Calculations on the (10$\bar{1}$0) face of FeGa$_{15}$Si$_{16}$O$_{48}$ in P31m with r2SCAN yield a γ$_{surf}$ of 1.4 J/m^2. With r2SCAN, we obtain for Cu in dilute solid solution in Zr$_7$In$_3$N$_2$ in Cmmm a solution energy of Cu relative to its pure element of 0.15 eV, an E$_{sol}$(Cu) at the solubility limit of 0.48 eV, a volume change per Cu solute atom of -6.0 Å^3 and an enthalpy of solution at saturation relative to that from the pure element of 0.33 eV. Calculations on the (102) face of Y$_{16}$Al$_{15}$RuO$_{48}$ in P$\bar{1}$ with r2SCAN yield a γ$_{surf}$ of 1.7 J/m^2. With r2SCAN, we obtain for BiCuOTe in P4/nmm a theoretical density of 8.84 g/cm³, a decomposition energy ΔE$_d$ (compound minus competing phases) of 24 meV atom⁻¹ and an E$_{coh}$ per atom of 3.42 eV atom⁻¹. Calculations on FeCd$_{15}$Sn$_{16}$As$_{24}$P$_8$ in P1 with r2SCAN+rVV10 yield a shear modulus of 26 GPa and a modulus of elasticity of 69 GPa. Calculations on ordered Mg$_{0.8}$Zn$_{0.2}$Se in R3m with HSE06 yield a computed lowest direct bandgap of 3.06 eV and a computed SOC-corrected band gap of 2.92 eV. Calculations on MgSnF$_6$ in R$\bar{3}$ with r2SCAN yield a theoretical density of 3.99 g/cm³, a decomposition energy ΔE$_d$ (compound minus competing phases) of -94 meV atom⁻¹ and an E$_{coh}$ per atom of 4.43 eV atom⁻¹. Calculations on Ta$_{24}$W$_7$Sb in Fmmm with r2SCAN yield a shear modulus of 68 GPa and a modulus of elasticity of 184 GPa. Calculations on the (20$\bar{1}$) face of Sc$_2$CoSi$_2$ in C2/m with the study of adsorption in HSE06+D4 (starting from r2SCAN's structures) yield a HSE06+D4 adsorption energy of hydrogen of -0.42 eV, an adsorption energy E$_{ads}$ of CO calculated using HSE06 with the D4 dispersion correction of -1.96 eV and a hydrogen adsorption energy minus CO adsorption energy from HSE06 with the D4 dispersion correction of 1.54 eV. Calculations on RbBa$_7$Ru$_{16}$O$_{48}$ in P$\bar{3}$1m with r2SCAN yield a K$_0$ of 94 GPa. With HSEsol, we obtain for AgInSeS in I2$_1$2$_1$2$_1$ a computed lowest direct bandgap of 1.15 eV, a theoretical density of 5.45 g/cm³ and a decomposition energy ΔE$_d$ (compound minus competing phases) of 4 meV atom⁻¹. Calculations on the (221) face of Mg in P4$_1$32 with r2SCAN+rVV10 yield a γ$_{surf}$ of 0.8 J/m^2. In experiments on Mg (P63/mmc), the mean surface energy is 0.79 J/m². With r2SCAN+rVV10, we obtain for a neutral Se monovacancy in ordered ZnTe$_{0.8}$Se$_{0.2}$ in I$\bar{4}$ (at the Se-rich extreme) a defect formation enthalpy ΔH$_f$ of 3.9 eV. With r2SCAN, we obtain for MgZn2S3 in Fdd2 a hydrogenic donor ionization energy E$_D$ of 57.5 meV, a donor Bohr radius of 16.2 angstrom and a static dielectric constant for point-charge screening of 7.8. With RPBE, we obtain for the (111) face of TiZnGa$_2$ in P4/mmm a DFT-RPBE adsorption energy E$_{ads}$ of H of -0.189 eV. Calculations on CdGaPS in R3m with r2SCANh yield a computed band gap of 2.2 eV. Calculations on the (301) face of YNi$_4$Ge$_2$ in P4$_2$/mnm (ISPIN = 1) with r2SCAN yield a γ$_{surf}$ of 1.7 J/m^2. Calculations on Ca$_2$BiVO$_6$ in Cmc2$_1$ with HSE06 yield a total magnetic moment per atom of 0.0 μB/atom. Calculations on C at an interstitial site in ordered Bi$_2$Se$_{0.5}$S$_{2.5}$ in C2/m with a hydrogen-like model (on r2SCAN+rVV10's band mass) (remark: a hydrogen-like estimate) yield a donor transition level below the conduction band minimum of 0.00 eV and an ionization energy of the deepest defect level, measured from the nearer band edge of 0.02 eV. With r2SCAN+rVV10, we obtain for TlBi in P2$_1$/m a shear modulus of 9 GPa and a modulus of elasticity of 25 GPa. With r2SCAN, we obtain for the (111) face of LaMg$_8$Al$_4$ in I4/mmm a γ$_{surf}$ of 0.8 J/m^2. Calculations on Sc3NiSn2 in Pnma with r2SCAN yield an enthalpy of formation of -0.7 eV atom⁻¹. With r2SCAN+rVV10, we obtain for BaMg$_2$Sb$_2$ in P$\bar{3}$m1 a computed band gap of 1.1 eV. With r2SCAN, we obtain for the (111) face of Y$_2$MgGe$_2$ in Cmmm a work function of 3.8 eV. Calculations on Zr$_3$AlC in Cmcm with r2SCAN yield a K$_0$ of 134 GPa. Calculations on Cd4SiS6 in Cc with r2SCAN yield a total magnetic moment per atom of 0.0 μB/atom. With HSE06, as a correction to r2SCAN+rVV10, we obtain for the (100) face of CsYZnTe$_3$ in Cmcm (remark: a learned potential puts a cut that couldn't be used 0.06 J/m² lower) an ionization energy I from DFT-HSE06 of 3.94 eV and an electron affinity (EA) from the HSE06 hybrid functional of 1.96 eV. With the study of a defect (r2SCAN, against HSE06's band edges), we obtain for a native O interstitial in olivine Mg$_2$SiO$_4$ a ΔE$_f$ of the defect at midgap under optimal growth conditions for its formation of 3.08 eV and an interstitial formation energy at mid-gap (elemental reference) of 1.98 eV. With r2SCAN, against HSE06's band edges, we obtain for Ag replacing Bi in SmBi$_2$O$_4$Br in P4/mmm (remark: 4f levels left out) a defect acceptor level above the valence band edge of 1.22 eV and an ionization energy of the deepest defect level, measured from the nearer band edge of 0.98 eV. Calculations on Ca2IrO5 in Pnma with r2SCAN+rVV10 yield a maximum on-site magnetic moment of 1.02 Bohr magnetons, a magnetization of 0.00 T and a FM stabilisation energy against the most favourable competing order of -65 meV per magnetic atom. Calculations on orthorhombic GeS2 in Fdd2 with r2SCAN+rVV10 yield a shear modulus of 15 GPa and a modulus of elasticity of 36 GPa. Experimentally, GeS2 (amorphous) has a shear modulus of 6.06 GPa (glass, listed for glass transition range) and a Young's modulus of 20 GPa. Calculations on Hf$_3$Zr$_2$Al$_2$Si$_2$ in P2$_1$/c with r2SCAN yield an atomic volume of 19 Å³/atom.